First-principles data

## triclinic Ba₂Si(BF₄)₂F₆ (P1, triclinic), gap: HSE06, wavelength: 258, thickness: 500
r2SCAN with independent particles and HSE06's gap, at 258 nm results
refractive index at 258 nm, if that lies below the direct gap: 1.46
birefringence at 258 nm, if that lies below the direct gap: 0.012